First-principles data

compound & symmetry & case & method & result \\
\hline
Ta₃B₂(101) surface & P4/mbm & film thickness 7.2 Å & HSE & DOS within ~0.2 eV of E_F 0.339 states/eV per atom \\
ScZr₂Co & - & (100)-oriented film, film thickness ~9 Å, plane indexed on the ordered lattice, Ir replacing the outermost Co atoms & DFT-LDA & DOS within ~0.2 eV of E_F 1.328 states/eV per atom; maximum local spin moment 0.000 μB \\
HfTa4C5 & I4/mmm & (110) surface, 8.9 Å film & r²SCAN & DOS within ~0.2 eV of E_F 0.246 states/eV per atom \\
La₃PdGe₃ & Imm2 & - & HSE & DOS within ~0.2 eV of E_F 0.609 states/eV per atom \\